Simulation summary

gaseous MoCpH(CO)3, name: tricarbonyl(cyclopentadienyl)hydridomolybdenum by G0W0@ωB97X-D3(BJ)//ωB97X-D3(BJ) (remark: not checked against measurements) → vertical ionization energy from occupied level 13 (counted from the HOMO, degenerate levels as one) 18.3 eV, vertical ionization energy from occupied level 14 (counted from the HOMO, degenerate levels as one) 18.6 eV, vertical ionization energy from occupied level 15 (counted from the HOMO, degenerate levels as one) 18.7 eV, vertical ionization energy from occupied level 16 (counted from the HOMO, degenerate levels as one) 23.2 eV, vertical ionization energy from occupied level 17 (counted from the HOMO, degenerate levels as one) 27.6 eV, vertical ionization energy from occupied level 18 (counted from the HOMO, degenerate levels as one) 34.0 eV
α-Al2O3 in R-3c, No. 167, interstitial Cu, total spin moment of 1 μB in the 0 charge state and 0 μB in the -1 charge state, with a metastable structure in the 0 charge state by HSE06 hybrid DFT (remark: one charge is never the lowest (negative U); one vibration describes it poorly; such values missed their lab check) → Huang–Rhys factor in charge state 0, starting from the geometry of charge state -1 61, accepting-mode phonon energy ħΩ for charge state 0, along the 0/-1 configuration coordinate 33 meV, Huang–Rhys factor in charge state -1, starting from the geometry of charge state 0 34, accepting-mode phonon energy ħΩ for charge state -1, along the 0/-1 configuration coordinate 49 meV, luminescence band width at 0 K for capture of a hole by the defect with charge -1 0.68 eV
(0001)-oriented wurtzite Ga0.67Sc0.33N between short-circuited aluminum-terminated RuAl(001) electrodes, 8 cation planes thick, ordered alloy with zigzag chains of the rarer cation, CsCl-type RuAl strained to fit the film, abrupt single-domain model, at the interface that the polarization points away from by r2SCAN+rVV10 (remark: not checked against measurements) → interfacial N–Al contact density (N in the film, Al in the electrode) 10.6 per nm², shortest contact distance between film N and electrode Al atoms 1.89 Å, average N(film)–Al(electrode) bond length 1.96 Å, interfacial Ga–Al contact density (Ga in the film, Al in the electrode) 4.7 per nm², shortest contact distance between film Ga and electrode Al atoms 2.88 Å, average Ga(film)–Al(electrode) bond length 2.89 Å
Si-N bond-breaking reaction in wet etching of silicon nitride by aqueous H3PO4 plus H3O⁺ (cluster model Si(NHSiH3)(OH)2-NHSiH3), associative reaction path, 1 M etchant as a preformed complex, 3 added explicit waters by B3LYP-D4/C-PCM (remark: this method missed its lab check; ωB97M-V's Si-N barriers are far below those from measured etch rates) → free energy difference at 25 °C between the two points that fix the ωB97M-V barrier (upper minus lower) 18.4 kJ/mol
the reaction CH3CH* + O* → CH3C* + OH* on Ir(100) by harmonic transition-state theory on r2SCAN+rVV10//rev-vdW-DF2 (remark: the same calculation in rev-vdW-DF2 missed its lab check on barriers) → common logarithm of the rate constant of the back reaction in s⁻¹ per site, at 300 °C and unit coverages 1.3
silicon atom replacing selenium in a free-standing 1T-SnSe2 monolayer by HSE06 hybrid DFT → most stable charge state for EF at midgap 1 e, largest stable q (signed) 2 e, lower end of the range of stable charges 0.00 e
one adsorbed palladium atom on a dimerized Ge(100)-(2×1) surface whose dimer atoms each carry a single hydrogen atom by rev-vdW-DF2 (remark: the same calculation in r2SCAN+rVV10 missed its lab check on barriers; the adatom is metastable, as it's lower once it enters or rearranges the surface; it may sink or react before it hops) → Ed (hopping, easiest direction) 0.510 eV, Ed (hopping, second easiest direction) 0.776 eV
AlAs (F-43m) with 6.25% of the Al atoms replaced by Be (1.4×10²¹ cm⁻³), without spin-orbit coupling, periodic arrangement of neutral dopant atoms, undoped bulk r2SCAN cell dimensions by HSE06 on r2SCAN geometries (remark: not checked against measurements) → doped-to-undoped band velocity ratio at the Fermi surface, corrected for supercell band folding 1.02, Bloch spectral weight of the unfolded band at the Fermi level EF 95 %, Be character of the band at the Fermi surface 2.2 %, percentage contribution of the replaced atom to the undoped band at the Fermi level 1.1 %
bare Ni(111), ordered monolayer of the alcohol C4H10O (R-OH → RO* + ½ H2, R = butyl), 5.5 molecules per nm², 2 per cell by rev-vdW-DF2 (remark: this kind of calculation missed its lab check; such tilts were far too large) → mean chain tilt from the substrate normal 27.5 °
monoclinic HfO2 in P21/c, No. 14, Nb substitutional on Hf next to an In substitutional on Hf, lowest formation energy configuration for each q by HSE06 hybrid DFT (remark: not checked against measurements) → relaxation volume for q = +1, EF at the VBM -0.1 Å3, relaxation volume of the defect with charge +1, electron chemical potential at the CBM 0.0 Å3
zinc-blende GaSb in F-43m, No. 216, Bi substitutional on Ga by HSE06 hybrid DFT → lowest stable net charge 0.00 e
InGaZnO4 quenched into the amorphous state at 3 K ps⁻¹, O atom (bonded to 2 In, 1 Ga and 1 Zn; 2.67 Å from the defect) at an O vacancy with one H 2.3 Å away (charge -1; as H on metal; the missing O was bonded to 2 In and 1 Ga; the metals nearest to the vacant site are Ga at 1.4 Å, In at 1.8 Å, In at 2.2 Å, Ga at 3.3 Å and Zn at 3.5 Å) by r2SCAN meta-GGA (remark: not checked against measurements; a learned potential made the glass; metals trap two of the electrons, and in HSE06 such forms are almost never as stable as charge +1; without the cell's charged background, about 0.2 eV higher per unit of positive charge; with the core hole its sign may differ) → ΔEB(O 1s, initial state) with respect to the pristine-film O average -0.03 eV, initial-state ΔBE(O 1s) vs. the same atom without the defect -0.10 eV